Formula; Space group; Method; Result
SrRhPdGe2; P4/nmm; r2SCAN; "free-carrier plasma energy without interband screening 4.45 eV; minimum unscreened ħω_p over polarizations 3.28 eV; lowest bulk plasmon energy 13.22 eV; −ε1/ε2 at 633 nm 0.42; solar absorptance of an opaque sample 39 %; visible light transmittance of a 10 nm film 33 %"
ThRu2B2; Fddd; r2SCAN; "free-carrier plasma energy without interband screening 3.41 eV; minimum unscreened ħω_p over polarizations 2.86 eV; lowest bulk plasmon energy 16.13 eV; solar absorptance of an opaque sample 49 %; visible light transmittance of a 10 nm film 22 %; hyperbolic spectral bandwidth Δ(ħω) 0.00 eV"
Ba2Pt2In; Immm; r2SCAN; "free-carrier plasma energy without interband screening 3.65 eV; minimum unscreened ħω_p over polarizations 2.03 eV; lowest bulk plasmon energy 10.12 eV; −ε1/ε2 at 633 nm 0.11; solar absorptance of an opaque sample 47 %; visible light transmittance of a 10 nm film 35 %"
D03 Mn3Si; -; r2SCAN; "free-carrier plasma energy without interband screening 3.15 eV; lowest bulk plasmon energy 21.43 eV; solar absorptance of an opaque sample 50 %; visible light transmittance of a 10 nm film 26 %; average interband dielectric loss factor ε″ over the 800–2500 nm band 27"